- unsupported (100) nanosheet comprising 7 cationic layers of orthorhombic Pca21-HfO2, polar axis c, bare: one-shot HSE06 on r2SCAN+rVV10 orbitals and geometries (remark: not checked against measurements) surface energy (mean of both faces) 1.53 J/m2, energy relative to the bulk monoclinic (P21/c) phase 417.5 meV per cation, energy of the crystal that it was cut from relative to the bulk monoclinic (P21/c) phase 71.9 meV per cation
- free-standing (112) slab of tetragonal (P42/nmc) Hf0.5Zr0.5O2 with 8 cation layers, indexed on a 3.6 × 3.6 × 5.2 Å cell, Hf and Zr in alternate planes, with 3 × (O replaced by NH) on each face per 37 Å² cell: PBEsol on r2SCAN+rVV10 geometries (remark: not checked against measurements) surface energy (mean of both faces, relative to the crystal and free NH3 and H2O at 0 K) 2.63 J/m2, energy relative to the bulk monoclinic (P21/c) phase and free NH3 and H2O at 0 K 857.8 meV per cation, energy of the crystal that it was cut from relative to the bulk monoclinic (P21/c) phase 106.6 meV per cation
- unsupported (001) nanosheet comprising 6 cationic layers of orthorhombic Pca21-ZrO2, polar axis c, with 1 × (OH⁻ added on the positive face and H⁺ added on the negative face) per 27 Å² cell: LDA on r2SCAN+rVV10 geometries (remark: not checked against measurements) surface energy (mean of both faces, relative to the crystal and free H2O at 0 K) 1.25 J/m2, energy relative to the bulk monoclinic (P21/c) phase and free H2O at 0 K 388.1 meV per cation, energy of the crystal that it was cut from relative to the bulk monoclinic (P21/c) phase 40.1 meV per cation